DFT results

With DFT (PBEsol), we obtain for tetragonal Nb₅W₃(110) surface [P4/mmm, no. 123] (film 9.1 angstroms in thickness) a work function φ of 4.61 eV.
With HSE06 hybrid DFT, we obtain for the (100) surface of SrRh2SiAs [I4mm] (6.2 Å film) a work function φ of 3.87 eV.
Calculations on cubic Nb₄InTe₄Se₄(001) surface [F4̄3m, no. 216] (film 5.5 angstroms in thickness) with r2SCAN meta-GGA yield a work function φ of 4.90 eV.
Calculations on the (100) surface of Ti2Co2Cu [P4/mbm] (13.3 Å film) with HSE06 hybrid DFT yield a work function φ of 3.73 eV.
Calculations on cubic MoAl(001) surface [Fd3̄m, no. 227] (film 9.3 angstroms in thickness) with r2SCAN meta-GGA yield a work function φ of 3.98 eV.
Calculations on tetragonal Co₄Ni₅(001) surface [I4/mmm, no. 139] (film 5.2 angstroms in thickness) with r²SCAN+rVV10 yield a work function φ of 4.75 eV.
With r2SCAN meta-GGA, we obtain for hexagonal Ag₅Se(101̄0) surface [P6̄2m, no. 189] (film 17.5 angstroms in thickness) a work function φ of 5.08 eV.
With HISS, we obtain for rhombohedral PtNi₃(101̄0) surface [R3̄m, no. 166] (film 5.3 angstroms in thickness) a work function φ of 4.58 eV.
With r²SCAN+SOC, we obtain for the (101) surface of MoCu [P4/mmm] (8.7 Å film) a work function φ of 4.97 eV.
With r²SCAN+rVV10, we obtain for orthorhombic HfPtSi₂(010) surface [Pmn2₁, no. 31] (film 11.4 angstroms in thickness) a work function φ of 4.03 eV.
With r2SCAN meta-GGA, we obtain for tetragonal La₂Pd₂Sn(100) surface [P4/mbm, no. 127] (film 7.8 angstroms in thickness) a work function φ of 2.61 eV.
With vdW-DF3-opt2, we obtain for a (100) slab of HfZrMo (approximately 8 Å thick, with Ti on the outermost Zr sites) a work function φ of 3.71 eV.
Calculations on cubic RuRhAlSi(110) surface [F4̄3m, no. 216] (film 4.2 angstroms in thickness) with HSE12s yield a work function φ of 4.74 eV.
With HSE06 hybrid DFT, we obtain for the (101) surface of TiTa4W5 [P4/mmm] (9.4 Å film) a work function φ of 3.90 eV.
With r2SCAN meta-GGA, we obtain for trigonal HfPdNiAl(101̄0) surface [P3̄m1, no. 164] (film 10.8 angstroms in thickness) a work function φ of 3.86 eV.
Calculations on Zr₂CS MAX phase(112̄0) surface (film 5.1 angstroms in thickness) with DFT (PBEsol) yield a work function φ of 3.43 eV.
As measured, WN (phase not stated) has a work function of 5 eV. Calculations on the (110) surface of WN [Pm-3m] (3.9 Å film) with r2SCAN meta-GGA yield a work function φ of 3.84 eV.
With r2SCAN meta-GGA, we obtain for rhombohedral TaCo₂Ni(0001) surface [R3̄m, no. 166] (film 6.2 angstroms in thickness) a work function φ of 5.01 eV.
With HSE06 hybrid DFT, we obtain for monoclinic Pd₃Ni₇(110) surface [C2/m, no. 12] (film 10.4 angstroms in thickness) a work function φ of 4.25 eV.
With r2SCAN meta-GGA, we obtain for orthorhombic Ba₃Ga₂Ge₂(010) surface [Immm, no. 71] (film 7.5 angstroms in thickness) a work function φ of 3.25 eV.
Calculations on rhombohedral Ag₆Al(0001) surface [R3̄, no. 148] (film 11.6 angstroms in thickness) with r²SCAN+SOC yield a work function φ of 4.56 eV.
With HSE12s, we obtain for a (010) film of La5FeAg2 (about 12 Å thick (on the ordered crystal's own axes), with Y for the outermost La) a work function φ of 3.07 eV.
Calculations on cubic VMo(110) surface [Pm3̄m, no. 221] (film 8.6 angstroms in thickness) with DFT (PBEsol) yield a work function φ of 4.66 eV.
With r²SCAN+D3(BJ), we obtain for a sheet of SbSe2 [R-3m] (2 layers) (remark: doubtful: the result may have an error that comes from the set-up or the analysis) a work function φ of 5.43 eV.